DFT (r2SCAN) predicts that cubic Li2MgIn intermetallic (space group Fm-3m) (r2SCAN-relaxed structure) has a mean Fermi velocity v_F of 10.8 ×10⁵ m/s.
DFT (r2SCAN) gives cubic Li2AuGa intermetallic (space group F-43m) (r2SCAN-relaxed structure) a mean Fermi velocity v_F of 11.3 ×10⁵ m/s.
r2SCAN + SOC predicts that cubic LiMg2Ga intermetallic (space group Fm-3m) (r2SCAN-relaxed structure) has a mean Fermi velocity v_F of 7.00 ×10⁵ m/s.
r2SCAN + SOC predicts that tetragonal lanthanum platinum silicide (LaPt2Si2) (space group P4/nmm) (r2SCAN-relaxed structure) has a mean Fermi velocity v_F of 5.21 ×10⁵ m/s.
LAK predicts that EuGe2-type CaSi2 (r2SCAN-relaxed structure) has a mean Fermi velocity v_F of 6.86 ×10⁵ m/s.
hybrid DFT (HSE06) gives ZrRuAs (space group P-62m) (r2SCAN structure) a mean Fermi velocity v_F of 3.18 ×10⁵ m/s.
DFT (r2SCAN) predicts that face-centered tetragonal In (r2SCAN-relaxed structure) has a mean Fermi velocity v_F of 17.1 ×10⁵ m/s.
DFT (r2SCAN) predicts that tetragonal lithium rhodium hydride (Li4RhH5) (space group I4/mmm) (r2SCAN-relaxed structure) has a mean Fermi velocity v_F of 6.75 ×10⁵ m/s.